Computed values

According to HSE06, monoclinic ZrPt3SSe7 in #8 has a calculated smallest direct gap of 1.042 eV.
According to r²SCAN, rhombohedral Pb2Y2ZnW2O12 in #148 (+1% (0001) biaxial strain) has a calculated smallest direct gap of 2.883 eV.
At the r²SCAN level, hexagonal AgInAl2O4 in #187 (remark: doubtful: the gap is so narrow that the bands may be crossed or inverted) shows a calculated smallest direct gap of 0.059 eV.
At the HSE06 level, rhombohedral Sc2PAlO6 in #146 (in the Sc2VAlO6 lattice) shows a calculated smallest direct gap of 4.118 eV.
According to r²SCAN0, rhombohedral Mg4SnSe5 in #166 (+3.38% shear, axes [0001] and [11-20]) has a calculated smallest direct gap of 2.902 eV.
At the r²SCANh level, orthorhombic Ga6AsP5 in #21 (+1.6% axial strain in the [010] direction) shows a calculated smallest direct gap of 2.213 eV.
At the B3LYP level, CdI2-type SiS2 shows a calculated smallest direct gap of 3.369 eV.
At the LDA level, trigonal BeCdHgSe3 in #156 (in the BeCdHgS3 lattice) shows a calculated smallest direct gap of 0.508 eV.
At the mBJ level, monoclinic HfGeN2O in #9 (-0.5% (001) biaxial strain) shows a calculated smallest direct gap of 5.211 eV.
According to MS2, Lu6TeO12 in R-3 (on the lattice of Bi6TeO12) has a calculated smallest direct gap of 2.636 eV.
According to rVV10, triclinic C8H5ClN4 in #2 (under 3 GPa) has a calculated smallest direct gap of 2.482 eV.
According to r²SCANh, tetragonal Be2SnGeAs4 in #82 has a calculated smallest direct gap of 1.677 eV.
According to LDA, monoclinic Pb6STe5 in #12 (+2% (010) biaxial strain) has a calculated smallest direct gap of 0.647 eV.
At the TASK level, trigonal In2GaSe2S in #156 (+3.6% shear, axes [1-100] and [0001]) shows a calculated smallest direct gap of 1.638 eV.
According to HISS, monoclinic C16H11BrO in #14 has a calculated smallest direct gap of 2.958 eV and a hole mass (harmonic mean over directions) of 4.154 m_e.
At the LDA level, triclinic Mo2O2ICl7 in #1 (under 2 GPa) shows a calculated smallest direct gap of 0.592 eV.
According to GLLB-SC, monoclinic Ba2YInAg2S2Se4 in #12 (-0.75% axial strain in the [100] direction) has a calculated smallest direct gap of 1.570 eV.
According to RS-DDH, trigonal CoCu3C6N6 in #162 (in the CoAg3C6N6 lattice) has a calculated smallest direct gap of 4.935 eV.
According to HSE06, trigonal Ba2PbS3 in #164 has a calculated smallest direct gap of 2.826 eV.
At the HSE06 level, Hg3Be5S7Se in P3m1 shows a calculated smallest direct gap of 1.329 eV.
According to HSE06+D3, monoclinic TiPt2S2Se4 in #8 has a calculated smallest direct gap of 1.186 eV.
According to HSE06+D3, triclinic SeS in #1 (under 6 GPa) has a calculated smallest direct gap of 1.971 eV and a hole mass (harmonic mean over directions) of 0.311 m_e.
At the HSE06+D3(BJ) level, triclinic C30H32N2O2 in #2 (remark: doubtful: the cell isn't fully relaxed) shows a calculated smallest direct gap of 1.541 eV.
According to HSE06, trigonal UBi2O6 in #164 (+3% (0001) biaxial strain) has a calculated smallest direct gap of 3.147 eV and a hole mass (harmonic mean over directions) of 1.731 m_e.
According to optB88-vdW, CsCaSbCl6 in P312 has a calculated smallest direct gap of 3.427 eV.
According to HSE06, orthorhombic Ga3AlPSb3 in #25 has a calculated smallest direct gap of 0.852 eV and a hole mass (harmonic mean over directions) of 0.134 m_e.
According to vdW-DF-cx, trigonal Mo3Se4Te2 in #156 (under 3 GPa) has a calculated smallest direct gap of 0.802 eV.
According to rev-vdW-DF2, triclinic Ge4Zn2O4Br3Cl in #1 (under 8 GPa) has a calculated smallest direct gap of 2.014 eV.
According to HSE06+D3, CH4N2S in Pmc21 has a calculated smallest direct gap of 4.610 eV.
At the r²SCANh level, orthorhombic LaPS in #62 (+3% axial strain in the [100] direction) shows a calculated smallest direct gap of 1.267 eV.
According to HSE06, n = 2 Ruddlesden–Popper Sr3Ti2O7 (-3% (110) biaxial strain) has a calculated smallest direct gap of 3.635 eV.
At the HSE06 level, orthorhombic Li8SnSiO8 in #38 shows a calculated smallest direct gap of 5.299 eV.